* Co [P63/mmc], cleavage through a sheet of Ga on Co sites in the (0001) plane, 4.78 Ga per nm² or 1 per 4 primitive cells of the plane, neutral cell, cut between atomic planes 1.98 Å apart: PBEsol maximum atomic moment m_max at a rigid cleavage opening of 2.2 Å 1.77 μB, max. atomic magnetic moment (rigid cleavage, fully separated) 1.76 μB
* iridium (Ir) [Fm-3m], free-standing (111) slab, 1.11 nm thick,, number of atomic layers N = 5: r2SCAN (remark: its moments are unsure) maximum atomic magnetic moment 0.00 μB